Calculated properties

- AgZnGaSe3 (C2221), temperature: 300: r2SCAN lattice thermal conductivity along [001] at 300 K obtained by solving the BTE with r2SCAN force constants 1.80 W m-1 K-1
- Ni2MnTi3(PO4)6 (R3): r²SCAN+U bulk modulus B 134 GPa
- ZnIn2S4 (R3m): derived from AMSET without the carriers' screening of phonons (r²SCAN's bands fitted to HSE06's, with spin-orbit coupling), and from the phonons' Boltzmann equation (r²SCAN+rVV10) peak p-type ZT at 600 K with the lattice thermal conductivity scaled from 300 K 0.241
- HgZnS2 (P3m1): HSE06 calculated energy gap 1.4 eV
- chalcopyrite SnBeAs₂ (I4̄2d): r2SCAN e-ph coupling parameter for 0.1 doped holes per atom using the r²SCAN functional 0.40, ω_log (r2SCAN, 0.1 holes/atom) 22.5 meV, T_c (anisotropic, r2SCAN, 0.1 holes/atom) 0.8 K, r2SCAN-calculated critical temperature for superconductivity at a hole doping level of 0.1 per atom 0.8 K
- Ti-V-Fe compound Ti₅VFe₄ (P4/mmm), (111) surface plane: r2SCAN surface energy σ 2.5 J/m^2
- ScTi₃N₄ (scandium titanium nitride) (I4/mmm): r2SCAN G-modulus 195 GPa, tensile modulus 473 GPa
- SrCuPO₄F (P2₁2₁2₁): r²SCAN+U G-modulus 37 GPa, tensile modulus 98 GPa
- AgCdGaTe₃ (silver cadmium gallium telluride) (Cm): r2SCAN G-modulus 16 GPa, tensile modulus 42 GPa
- YS₂ (yttrium sulfide) (C2/m): Boltzmann equation in the hybrid HSE06 fractional contribution of the wave-like channel to κ_ph at T = 300 K (BTE, HSE06 force constants) 1.43 %, κ_L anisotropy (max/min) at 300 K from the HSE06 phonon BTE 1.25, lowest directional lattice thermal conductivity at 300 K from the Boltzmann transport equation with HSE06 7.48 W m-1 K-1, mean relative phonon linewidth at 300 K (HSE06) 1.0 %, directionally averaged HSE06 κ_L at 300 K 8.25 W m-1 K-1
- CaUPt2Ge2 (Pmn21): r2SCAN total magnetic moment per atom 0.0 μ_B/atom
- Dy₄MgS₇ (dysprosium magnesium sulfide) (Cm): r2SCAN bulk modulus B 79 GPa
- LaMnSi (lanthanum manganese silicide) (P4/nmm): r2SCAN width of the hyperbolic energy window 0.00 eV, chroma 2, lightness in CIE L*a*b* colour space 75, colour coordinate a* -1, color coordinate b* 2, smallest principal value of ħω_p 1.09 eV
- Sc-Mg-In compound ScMgIn (P6₃/mmc): r²SCAN+rVV10 density 4.67 g/cm3, signed distance to the hull of all other phases (positive above) 0 meV/atom, E_coh 3.28 eV/atom, total DOS at the Fermi energy 0.19 per eV per atom
- La₂Zn₂O₅ (lanthanum zinc oxide) (Pnma): G0W0 from r²SCAN calculated direct–fundamental quasiparticle gap difference (G₀W₀, electron–hole interaction neglected) 0.00 eV
- GeTe₂ (I4̄2d): Boltzmann equation in r²SCAN+rVV10 fraction of the phonon thermal conductivity carried by interband tunneling at 300 K (r2SCAN BTE) 4.69 %, κ_L,max/κ_L,min at 300 K (r2SCAN, BTE) 1.70, lowest principal lattice thermal conductivity at 300 K from the phonon Boltzmann equation with r2SCAN force constants 1.04 W m-1 K-1, r2SCAN BTE mode-averaged phonon linewidth normalized by frequency at 300 K 1.60 %, κ_l,avg (300 K, phonon BTE, r2SCAN) 1.28 W m-1 K-1